Simulation summary

| Crystal | System | Method | Result |
|---|---|---|---|
| tetragonal (P42/nmc) ZrO2:Al with Al at a cation-site fraction of 6.25% and compensating V_O at an O-site fraction of 1.56% | -1% biaxial strain relative to the polar phase's (111) plane, lowest-energy orientation for this phase, one Zr30Al2O63 SQS cell | r2SCAN+rVV10 | average volume per cation 33.38 Å^3; mean of the two in-plane normal stresses (positive in tension) 0.1 GPa |
| calcium- and tin-codoped wurtzite GaN, with 25% and 25% of cation sites occupied, respectively | zero stress, one Ga24Ca12Sn12N48 special quasirandom structure (SQS) | r2SCAN+rVV10 | average volume per cation 27.34 Å^3; ratio of lattice constants c/a 1.587; average internal structural parameter u 0.3842 |